1. AlAu$_{2}$Y (Fm-3m, #225), on the lattice of YAu2In: r²SCAN ⟨d$_{NN}$⟩ 3.010 Å, average Al-site bond length (8 nearest neighbors) 3.010 Å
2. greenockite (cadmium sulphide), +4.5% biaxial strain in the (0001) plane, other dimensions held: r²SCAN ⟨d$_{NN}$⟩ 2.610 Å, min. Cd–1NN distance 2.610 Å, longest Cd bond length in the first coordination shell 2.632 Å
3. MoN$_{2}$Zn (P6$_{3}$mc, #186), +3% biaxial strain in the (10-10) plane, other dimensions held: r²SCAN ⟨d$_{NN}$⟩ 2.032 Å, min. Zn–1NN distance 1.943 Å, longest Zn bond length in the first coordination shell 2.196 Å
4. AgF$_{5}$Fr (C2/m, #12), +2% biaxial strain in the (010) plane, other dimensions held: r²SCAN ⟨d$_{NN}$⟩ 2.140 Å, min. F–1NN distance 1.911 Å, longest F bond length in the first coordination shell 2.108 Å